Q: What does SG4 give for orthorhombic ZnLi2Br2Cl2 [Cmm2]?
A: The mean electronic relative permittivity is 2.887 and the long-wavelength refractive index (mean over directions) is 1.699.

Task: estimate the DFT (r2SCAN) result for tetragonal Cs2PoI6 [I4/m] (biaxial ε_∥ = +3%, (001) plane).
Answer: mean electronic relative permittivity 4.346, long-wavelength refractive index (mean over directions) 2.085 and birefringence (extraordinary less ordinary index) 0.014

Task: estimate the DFT (r2SCAN) result for monoclinic TaBiSrBaO6 [Cm].
Answer: mean electronic relative permittivity 5.032 and long-wavelength refractive index (mean over directions) 2.243

Q: What does DFT (PBEsol) give for orthorhombic ordered Cs0.75K0.25H [Cmmm]?
A: The mean electronic relative permittivity is 3.220 and the long-wavelength refractive index (mean over directions) is 1.794.

Q: What does DFT (PBEsol) give for hexagonal Ta4Sr2Pb3Ba3O18 [P-6]?
A: The mean electronic relative permittivity is 4.644, the long-wavelength refractive index (mean over directions) is 2.155 and the birefringence (extraordinary less ordinary index) is -0.255.

Task: estimate the DFT (r2SCAN) result for orthorhombic Bi2S2Se [Immm] (remark: doubtful).
Answer: mean electronic relative permittivity 14.05 and long-wavelength refractive index (mean over directions) 3.748

Q: What does DFT (PBEsol) give for orthorhombic Tl2K2Se3S [Fmm2] (remark: doubtful)?
A: The mean electronic relative permittivity is 7.411 and the long-wavelength refractive index (mean over directions) is 2.722.

Task: estimate the r²SCAN+D4 result for K2Ba2BiSb [P-4m2] (1 + 1 superlattice).
Answer: mean electronic relative permittivity 5.787 and long-wavelength refractive index (mean over directions) 2.406

Q: What does DFT (PBEsol) give for Zn5S2Te3 [Imm2] (remark: doubtful)?
A: The mean electronic relative permittivity is 8.154, the mean lattice thermal conductivity at 300 K is 8.085 W/(m K), the mean lattice thermal conductivity at 300 K with a single isotope of each element is 8.320 W/(m K) and the long-wavelength refractive index (mean over directions) is 2.856.

Task: estimate the DFT (PBEsol) result for monoclinic Sn2BaTl2Te4 [C2/m] (ε_[010] = -3%, uniaxial) (remark: doubtful).
Answer: mean electronic relative permittivity 18.08 and long-wavelength refractive index (mean over directions) 4.252

Task: estimate the DFT-LDA result for tetragonal BeSr2N2 [I4/mmm] (remark: doubtful).
Answer: mean electronic relative permittivity 5.729 and long-wavelength refractive index (mean over directions) 2.394

Task: estimate the DFT (r2SCAN) result for monoclinic Rb3ICl2F6 [C2/m].
Answer: mean electronic relative permittivity 2.109 and long-wavelength refractive index (mean over directions) 1.452